DFT results

## TiBr<sub>2</sub>Cl (Amm2, #38), -0.5% biaxial strain in the (100) plane
r²SCAN+D3(BJ) results
theoretical smallest direct gap: 0.470 eV

## C<sub>2</sub>H<sub>10</sub>N<sub>2</sub>OSe<sub>3</sub>W (P2<sub>1</sub>/c, #14)
MN12-SX results
theoretical smallest direct gap: 2.909 eV

## Na2SiSe3 (Cmc21)
TASK results
theoretical smallest direct gap: 3.791 eV

## TiPdPb (F-43m, #216)
HSE06 hybrid DFT results
theoretical smallest direct gap: 1.528 eV
hole mass (harmonic mean over directions): 0.731 m_e

## SrAg<sub>2</sub>GeS<sub>2</sub>Se<sub>2</sub> (P1, #1), -2% biaxial strain in the (010) plane
evGW@r²SCAN results
theoretical smallest direct gap: 1.350 eV

## Li<sub>4</sub>OBr<sub>2</sub> (I4/mmm, #139)
r2SCAN meta-GGA results
theoretical smallest direct gap: 5.715 eV

## InAlS<sub>2</sub> (Cm, #8)
LAK results
theoretical smallest direct gap: 1.627 eV

## In<sub>3</sub>Al<sub>5</sub>PAs<sub>7</sub> (R3m, #160)
r²SCAN+rVV10 results
theoretical smallest direct gap: 1.111 eV